Calculated properties

PBEsol+D3(BJ) predicts that LaLi<sub>2</sub>AgP<sub>2</sub> (space group P-3m1) ([0001] axis strained by +3%, remaining dimensions unchanged) has an energy relative to the unstrained cell of 7.172 meV/atom and a uniaxial stress, positive in tension of 4.429 GPa.
r²SCAN predicts that BeZn4SeTe4 (space group Imm2) (-0.75% biaxial strain in the (001) plane) has an energy relative to the unstrained cell of 0.710 meV/atom and a mean in-plane stress, positive in tension of -0.589 GPa.
PBEsol predicts that Si (space group Ia-3) (-3% biaxial strain in the (001) plane) has an energy relative to the unstrained cell of 20.50 meV/atom and a mean in-plane stress, positive in tension of -6.416 GPa.
rVV10 gives Au2Tl2I3Br5 (space group P1) (-1.5% biaxial strain in the (001) plane) an energy relative to the unstrained cell of 1.378 meV/atom and a mean in-plane stress, positive in tension of -0.428 GPa.
SevenNet-0 (machine-learned potential) predicts that Ga<sub>6</sub>P<sub>2</sub>As<sub>3</sub>Sb (space group P-4m2) ((001)-plane biaxial strain: +3%) has an energy relative to the unstrained cell of 10.87 meV/atom and a mean in-plane stress, positive in tension of 2.418 GPa.
SevenNet-0+D3(BJ) (machine-learned potential) gives ZnSiSb<sub>2</sub> (space group I-42d) ((100)-plane biaxial strain: -0.5%) an energy relative to the unstrained cell of 0.131 meV/atom and a mean in-plane stress, positive in tension of -0.158 GPa.
PET-OMat-S (machine-learned potential) gives ordered ZrMoAl<sub>0.75</sub>Ga<sub>0.25</sub> (space group Amm2) ((001)-plane biaxial strain: -1.2%) an energy relative to the unstrained cell of 4.868 meV/atom and a mean in-plane stress, positive in tension of -3.623 GPa.
MACE-MPA-0 (machine-learned potential) gives ZrGeO4 (space group Cmmm) (+1.5% biaxial strain in the (001) plane) an energy relative to the unstrained cell of 4.819 meV/atom and a mean in-plane stress, positive in tension of 4.387 GPa.
r²SCAN gives ordered ZnS<sub>0.4</sub>Se<sub>0.4</sub>Te<sub>0.2</sub> (space group R3m) ((10-10)-plane biaxial strain: +3%) an energy relative to the unstrained cell of 14.75 meV/atom and a mean in-plane stress, positive in tension of 3.393 GPa.
r²SCAN gives HfSiC<sub>2</sub> (space group P3m1) (ε_[0001] = +0.5%, uniaxial) an energy relative to the unstrained cell of 0.179 meV/atom and a uniaxial stress, positive in tension of 0.917 GPa.
r²SCAN gives baddeleyite-type TaNO ((001)-plane biaxial strain: -2%) an energy relative to the unstrained cell of 16.06 meV/atom and a mean in-plane stress, positive in tension of -12.36 GPa.
PET-OMAD-S (machine-learned potential) gives rock-salt CsF (space group Fm-3m) (-0.8% uniaxial strain along [001]) an energy relative to the unstrained cell of 0.222 meV/atom and a uniaxial stress, positive in tension of -0.344 GPa.
BEEF-vdW gives α-gallium mononitride (under +4.5% shear between [0001] and [1-100]) an energy relative to the unstrained cell of 6.622 meV/atom and a shear stress of 3.971 GPa.
AM05 gives TaLi<sub>7</sub>O<sub>6</sub> (space group R3) (ε_[0001] = +2.4%, uniaxial) an energy relative to the unstrained cell of 2.159 meV/atom and a uniaxial stress, positive in tension of 3.247 GPa.
r²SCAN+D3(BJ) predicts that InSbS<sub>3</sub> (space group Cmc2<sub>1</sub>) (ε_[010] = +1.2%, uniaxial) has an energy relative to the unstrained cell of 0.375 meV/atom and a uniaxial stress, positive in tension of 0.406 GPa.
r²SCAN+rVV10 predicts that Zn4Se3Te (space group Pmm2) (+1.8% shear strain between [100] and [001]) has an energy relative to the unstrained cell of 0.367 meV/atom and a shear stress of 0.275 GPa.